First-principles data

Crystal & System & Method & Average bond length for the stretching mode [angstrom] \\
\hline
(101)-oriented alpha-cristobalite SiO2 with 4.9 Q3 Si-OH surface sites per nm² & band of the antisymmetric Si-O stretch of O bonded to two Si (one mode per cell) at the reacting site before the step O-SiMe3* + GaMe3 → O-GaMe2* + SiMe4 (earlier: SiMe3(NMe2) binds at O-H and loses NMe2 as HNMe2), simulation cell of 1.6 nm² & rev-vdW-DF2 & 1.640 \\